Simulation summary

r2SCAN+rVV10 predicts that the reaction SiMe3(NMe2) → SiMe3* + NMe2* (SiMe3(NMe2) = (dimethylamino)trimethylsilane) on clean platinum (111) surface (slab cell with a surface area of 1.07 nm²) (remark: its electronic state is in doubt) has a dTS(Si–N) of the bond cleaved in the reaction of 2.23 angstrom and a lower bound on the imaginary frequency along the reaction coordinate at the transition state of 87 cm^-1.